DFT results

formula; symmetry; case; method; remark; result
Ag2PdSn; P-6m2, hexagonal; (11-20) face, thickness t = 7.5 Å; DFT-r2SCAN; doubtful; N(E) within ~0.2 eV of E_F 0.447 states/eV per atom
PdAuAl4; -; (101)-cut slab, slab thickness ca. 14 Å, Miller indices {111} in the underlying cubic lattice, Ga substitution at the outermost Al positions; optB86b-vdW; doubtful; N(E) within ~0.2 eV of E_F 0.435 states/eV per atom
Sc4Pd2AgIn; R-3m, rhombohedral; (10-10) face, thickness t = 6.8 Å; DFT-r2SCAN; -; N(E) within ~0.2 eV of E_F 0.672 states/eV per atom
BaAg2; P6/mmm; -; DFT-PBEsol; -; "N(E) within ~0.2 eV of E_F 0.406 states/eV per atom; Fermi-surface average of v_F 5.727 10⁵ m/s; Voigt–Reuss–Hill shear modulus 16.57 GPa; VRH Young's modulus 43.49 GPa; elastic tensor component C11 75.25 GPa; elastic tensor component C12 43.68 GPa"
TiPd3Zn2; P4/mmm, tetragonal; (101) face, thickness t = 11.0 Å; AM05; -; "N(E) within ~0.2 eV of E_F 0.659 states/eV per atom; spin polarisation of the electronic states near the Fermi level 3.44 %; maximum spin magnetic moment on a single atom 0.594 μB"
BaPt4Si4; I4/m, tetragonal; (100) face, thickness t = 4.2 Å; BLYP; -; N(E) within ~0.2 eV of E_F 0.579 states/eV per atom
ZrCuGa; F-43m, cubic; (110) face, thickness t = 8.4 Å; DFT-r2SCAN; -; N(E) within ~0.2 eV of E_F 0.571 states/eV per atom
YRhZn; P-62m, hexagonal; (10-10) face, thickness t = 18.3 Å; r2SCAN+rVV10; -; N(E) within ~0.2 eV of E_F 0.468 states/eV per atom
dinickel silicide; P-62m, hexagonal; (10-10) face, thickness t = 16.6 Å; HSE03; -; N(E) within ~0.2 eV of E_F 0.320 states/eV per atom
RhCo4Ga5; P4/mmm; (110) surface, 4.1 Å film; DFT-r2SCAN; -; "N(E) within ~0.2 eV of E_F 0.429 states/eV per atom; spin polarisation of the electronic states near the Fermi level -2.76 %; maximum spin magnetic moment on a single atom 1.667 μB"
Hf3Cu; P4/mmm; (110) surface, 6.6 Å film; r2SCAN+rVV10; -; N(E) within ~0.2 eV of E_F 1.335 states/eV per atom
Mg2Rh6C; Fm-3m, cubic; -; DFT-r2SCAN; -; N(E) within ~0.2 eV of E_F 0.683 states/eV per atom